AgCrSeTe [R3m]
functional: SevenNet-0 (machine-learned potential)
K_0: 54 GPa